Computed values

Calculations on ZnRh3Mn2 (Cmmm, No. 65) with r2SCAN yield a bulk modulus B of 182 GPa.